First-principles data

Q: What does r2SCAN give for the (10-10) surface of Mg3Ir2PdIn3 (P-62m) (19.9 Å film)?
A: The work function is 4.14 eV.

Task: estimate the r2SCAN result for a (100)-oriented Y5Bi4Te surface (I4/m, #87) (9.8 Å thin film).
Answer: work function 3.53 eV

Q: What does PBEsol give for a (110)-oriented Ti2RuNiGe2 surface (Pmn21, #31) (9.7 Å thin film)?
A: The work function is 4.28 eV.

Q: What does r2SCAN give for a (110)-oriented Zr4TiC5 surface (I4/mmm, #139) (9.2 Å thin film)?
A: The work function is 3.96 eV.

Q: What does vdW-DF2 give for a (10-10)-oriented Ca3AuIn3Ge2 surface (P-62m, #189) (6.3 Å thin film)?
A: The work function is 3.77 eV.

Q: What does r2SCAN+D3(BJ)-ATM give for a (11-20)-oriented MgYPd4Sn2 surface (R-3m, #166) (6.9 Å thin film)?
A: The work function is 4.05 eV.

Task: estimate the PBEsol result for a film, in (100) orientation, of CaZn2AlSi (thickness ≈ 12 Å, indexed as {100} in the underlying tetragonal cell, Ba substituted for the outermost Ca).
Answer: work function 3.32 eV

Task: estimate the r2SCAN result for a (100)-oriented KNi2Sb2P2 surface (Immm, #71) (15.7 Å thin film).
Answer: work function 3.86 eV

Task: estimate the r2SCAN result for a (110)-oriented V4Pt5Au surface (P4/mmm, #123) (7.6 Å thin film).
Answer: work function 4.93 eV

Q: What does r2SCAN give for a (010)-oriented TiNbAl6 surface (C2/m, #12) (9.5 Å thin film)?
A: The work function is 4.41 eV.

Q: What does PBEsol give for the (10-10) surface of ZrRh3Ge2 (P63/mmc) (11.0 Å film)?
A: The work function is 4.67 eV.

Task: estimate the PBEsol result for a (100)-oriented Nb5Fe surface (Cmmm, #65) (6.8 Å thin film).
Answer: work function 4.67 eV

Task: estimate the TM result for a (100)-oriented Pd3Se surface (Cmcm, #63) (11.5 Å thin film).
Answer: work function 4.25 eV

Task: estimate the BEEF-vdW result for a (110)-oriented Ti2Mo2Rh surface (I4/mmm, #139) (4.4 Å thin film).
Answer: work function 4.42 eV

Task: estimate the r2SCAN result for a (001)-oriented Ni3Ge4 surface (C2/m, #12) (9.3 Å thin film).
Answer: work function 4.51 eV

Task: estimate the r2SCAN result for a (11-20)-oriented KRhSe2 surface (R3m, #160) (3.8 Å thin film).
Answer: work function 3.73 eV

Task: estimate the r2SCAN+rVV10 result for a (100)-oriented Mg4RhNi surface (I422, #97) (9.3 Å thin film).
Answer: work function 3.49 eV

Task: estimate the HSE06 result for a (100)-oriented FePd3 surface (I4/mmm, #139) (3.8 Å thin film).
Answer: work function 4.48 eV

Q: What does HSE12s give for a film, in (001) orientation, of Ta2W3 (≈8-Å-thick layer, film plane {100} in the underlying cubic frame)?
A: The work function is 4.05 eV.

Task: estimate the r2SCAN result for the (100) surface of PtCu3 (I4/mmm) (7.4 Å film).
Answer: work function 4.84 eV

Q: What does WC give for a (101)-oriented RuAl2 surface (I4/mmm, #139) (14.6 Å thin film)?
A: The work function is 4.36 eV.

Q: What does HSE06 give for a (111)-oriented Mg6Bi2N surface (Fm-3m, #225) (20.8 Å thin film)?
A: The work function is 3.46 eV.

Task: estimate the r2SCAN result for a (001)-oriented B31 NiSi surface (5.5 Å thin film).
Answer: work function 4.35 eV
Experiment gives NiSi (Pnma) a work function of 4.82 eV.

Task: estimate the r2SCAN result for a (10-11)-oriented Mg3ZnAl3 surface (P63/m, #176) (7.7 Å thin film).
Answer: work function 4.01 eV